First-principles data

## otherwise H-terminated Si(001)-(2×1), reaction H2O(g) → OH* + H* (dissociative adsorption; OH goes to the Si atom and H to the Ge atom) at the two atoms of one dimer (bare Si and bare Ge), 2.36 nm² cell
r2SCAN+rVV10 results
O-Si distance at the transition state (a bond that the reaction forms): 1.82 Å
H-Ge distance at the transition state (a bond that the reaction forms): 1.89 Å
O-H distance at the transition state (a bond that the reaction breaks): 1.25 Å
lower bound on the transition state's imaginary frequency: 1240 cm-1

## β-Si3N4(0001) with 6.0 OH and 6.0 NH per nm², reaction MoO2Br2 → MoO2Br2(HO)* (in which the surface's Si-O bond parts, with what it took from the surface in brackets), 1.50 nm² cell
r2SCAN+rVV10 results
remark: the slab has a lower form
O-Si distance at the transition state (a bond that the reaction forms): 1.74 Å
Si-O distance at the transition state (a bond that the reaction breaks): 2.27 Å
lower bound on the transition state's imaginary frequency: 177 cm-1

## clean Si(001) 2×1, reaction H2O(g) → OH* + H* (dissociative adsorption) at the two atoms of one dimer (bare Si and bare Si), 2.36 nm² cell
r2SCAN+rVV10 results
O-Si distance at the transition state (a bond that the reaction forms): 1.82 Å
H-Si distance at the transition state (a bond that the reaction forms): 1.88 Å
O-H distance at the transition state (a bond that the reaction breaks): 1.24 Å
lower bound on the transition state's imaginary frequency: 1286 cm-1